Au2 Cd2 In1 Sn1 (space group P-4m2, no. 115) / r²SCAN (remark: doubtful) / energy of mixing from CdAuSn and CdAuIn in the F-43m structure 2.347 meV/atom